GGA-PBEsol run on Li4YTaO6 [C2, no. 5] finished: ΔEf = -2.72 eV/atom